Computed values

According to r²SCAN+rVV10, CrSbS4 (C2/m) has a mean Bader atomic volume of chromium of 9.6 Å³, a mean Bader atomic volume of antimony of 14.7 Å³ and a mean Bader atomic volume of sulfur of 25.5 Å³.
According to r²SCAN+U shifted to the HSE06 gap, CaPbCoF6 (P-31c) has a threshold energy for direct absorption of 1 per micrometer of 5.80 eV, a calculated energy difference ΔE (absorption onset minus band gap) of 0.66 eV, a threshold energy for direct absorption of 10 per micrometer of 6.59 eV, a linear absorption coefficient (direct transitions, 589 nm) of 0.00 per μm and a theoretical maximum power conversion efficiency of a 0.5 μm thick solar cell from direct absorption of 0.0 %.
At the r²SCAN+U level, MgCoSn2V3(PO4)6 (P1) shows a magnetic polarization J of 0.050 T.
According to DFT-r2SCAN, Sc2NiPdC (P4/mmm) has an imaginary part of the interband dielectric function at 3 eV of 6.2 and an imaginary part of the interband dielectric function at 5 eV of 8.9.
According to r²SCAN shifted to the HSE06 gap, MgZnZrO4 (Imma) has a long-wavelength refractive index of 1.91, an electronic contribution to the dielectric constant of 3.65, a n at 589 nm of 1.94, a long-wavelength birefringence of 0.086, a birefringence value (Δn) at λ = 589 nm of 0.092 and an Abbe number (νd) of 40.
According to DFT-r2SCAN, LaYPt2Ge4 (Immm) has a La 5d orbital occupancy per atom of 2.1, an occupied La 5d band centre relative to EF of -2.61 eV, a La 4f orbital occupancy per atom of 0.2, an occupied La 4f band centre relative to EF of -1.83 eV, an Y 4d orbital occupancy per atom of 2.2 and an occupied Y 4d band centre relative to EF of -3.19 eV.
According to DFT-r2SCAN, Pd3BiP (Pnma) has a shortest Pd–P bond length of 2.36 angstrom and a shortest Pd–Bi bond length of 2.86 angstrom.
At the DFT-r2SCAN level, Na4CeNp3S8 (R-3m) shows a mean net atomic charge of Na from Bader analysis of 0.87 e, a mean net atomic charge of Ce from Bader analysis of 1.85 e, a mean net atomic charge of Np from Bader analysis of 1.88 e and a mean net atomic charge of S from Bader analysis of -1.37 e.
According to r²SCAN+U, CaMnO2Br (C2/m) has an energy separation to the next valence band of the same spin of 0.45 eV.
According to r²SCAN+U, Ra2FeNpO6 (I4/mmm) has a mn* parallel to the (001) plane of 7.2 m_0 and an electron effective mass along the c axis of 5.8 m_0.
According to DFT-r2SCAN, La6Pt5Au (C2/m) has a mean net atomic charge of La from Bader analysis of 1.56 e, a mean net atomic charge of Pt from Bader analysis of -1.62 e and a mean net atomic charge of Au from Bader analysis of -1.25 e.
At the DFT-r2SCAN level, ordered CaGa0.5Al0.5 (Cmcm) shows a volume-normalised absorption cross-section of a small spherical particle in water over 400–700 nm of 22 μm²/μm³ and a volume-normalised absorption cross-section of a small spherical particle in water over 700–1350 nm of 5.0 μm²/μm³.
According to DFT-r2SCAN, CeCr2IO8 (Cmmm) has a maximum spin moment within an atomic sphere of 2.36 μ_B.
At the DFT-r2SCAN level, ScPd2Sn2 (Pmmn) shows a N(EF) including spin-orbit coupling of 0.33 per eV per atom.
According to DFT-r2SCAN, FeNi4Rh4 (I4/mmm) has an average interband contribution to Im(ε) in the 800–2500 nm range of 67.
According to DFT-r2SCAN, Hf2NbSn (P4/mmm) has a wavelength at the reflectance minimum of 520 nm and a reflectivity at the dip wavelength of 47 %.
At the DFT-HSE06 level, C5H4CdN2O5 (P21/c) shows a calculated minimum direct energy gap of 4.13 eV and a calculated Eg (with SOC) of 4.13 eV.
According to r²SCAN+rVV10, Ba3EuBr4F4 (P4mm) has a DOS effective mass md* of the conduction band of 0.46 m_0, a 300 K effective density of conduction-band states NC of 7.9e+18 per cm³, an energy distance to the next-lowest conduction band with the same spin orientation of 0.20 eV, a ΔE from CBM to opposite-spin CBM of 0.03 eV, a m*_DOS,h of 21 m_0 and a valence-band effective DOS at room temperature of 2.4e+21 per cm³.
At the r²SCAN+rVV10 level, BeSe (P4/nmm) shows a CBM effective mass of 0.43 m_0.
According to DFT-r2SCAN, Pd4Ge (P-1) has a shear modulus G of 36.1 GPa, a Young modulus of 101 GPa, a negative ratio of transverse to axial strain of 0.40, a ρ_calc of 11.1 g cm⁻³, a bulk modulus B of 163 GPa and a Ranganathan–Ostoja-Starzewski anisotropy index of 1.6.
At the DFT-r2SCAN level, TmMo2SbO9 (C2/c) shows an atomic volume of 15 Å^3/atom.
According to r²SCAN+rVV10, TlCuTeSe3 (Cmcm) has a formation energy per atom of -0.2 eV atom⁻¹.
At the r²SCAN+rVV10 level, CeEuP2 (R-3m) shows an average interband contribution to Im(ε) in the 800–2500 nm range of 11.
At the DFT-r2SCAN level, Dy5Tl3 (I4/mcm) shows a nearest-neighbour Tl–Tl distance of 3.05 angstrom and a shortest Dy–Tl bond length of 3.12 angstrom.